First-principles data

crystal  space group  case  functional  WF [eV]
(011)-oriented Ba₃SnO surface  Imma, No. 74  Ba termination above O  r²SCAN+rVV10  2.01
(101̄4)-oriented FeMoN₂ surface  P6₃/mmc, No. 194  N termination above FeMo  r²SCAN  4.20
(112̄0)-oriented SrAu₆In₄ surface  P6̄, No. 174  half a layer of In termination above SrIn  r²SCAN  3.63
(001)-oriented Pt₂CuAl surface  P4/mmm, No. 123  2 Pt termination above CuAl  r²SCAN  5.40